Computed values

When a short-circuited metal-insulator-metal stack (metal: Ta(111), insulator: wurtzite AlN(0001)) (8 cation planes thick, bcc Ta strained to fit the film, abrupt single-domain model, at the interface that the polarization points toward) is calculated with r2SCAN+rVV10 (remark: not checked against measurements; an electrode reconstructed; the film reconstructed here), the area-normalised count of contacts from film nitrogen to electrode tantalum is 5.1 per nm², the shortest distance from a film nitrogen atom to an electrode tantalum atom is 2.51 Å, the average N–Ta contact length (N in the film, Ta in the electrode) is 2.53 Å, the area-normalised count of contacts from film aluminum to electrode tantalum is 25.7 per nm², the shortest distance from a film aluminum atom to an electrode tantalum atom is 2.63 Å and the average Al–Ta contact length (Al in the film, Ta in the electrode) is 2.88 Å.
When an O interstitial in hexagonal boron nitride is calculated with HSE06, the nearest-neighbour distance d_NN of O (neighbour: B), charge 0 is 1.45 Å, the nearest-neighbour distance d_NN of O (neighbour: B), charge -1 is 1.51 Å and the nearest-neighbour distance d_NN of O (neighbour: B), charge -2 is 1.56 Å.
We ran r2SCAN + T-matrix and Boltzmann transport on an Au-for-Al substitution in α-aluminum oxide (R-3c, #167) (defect charge +2, conc. 1E20 cm-3, w/o free-carrier scattering, directional avg.) (remark: this method missed its lab check on dopants that give free carriers; the defect's scattering is probably a little low; may not be converged in the phonon mesh) and found that its κ_ph at T = 200 K is 37.0 W m-1 K-1, its κ_ph at T = 400 K is 19.3 W m-1 K-1 and its κ_ph at T = 600 K is 13.7 W m-1 K-1.
We ran HSE06 on r2SCAN geometries on an O atom (bonded to 3 In and 1 Ga; to 2 In, 1 Ga and 1 Zn without the defect; 2.55 Å from the defect) at an O vacancy holding two H (charge 0; as two H on metals; the missing O was bonded to 3 In and 1 Zn; nearest metals In at 2.0 Å, In at 2.2 Å, In at 2.3 Å, Zn at 3.1 Å and Ga at 3.6 Å) in non-crystalline In–Ga–Zn oxide with [In]:[Ga]:[Zn] = 2:1:1 (remark: such values missed their lab check; a learned potential made the glass) and found that its NQCC C_Q for ¹⁷O is 2.52 MHz.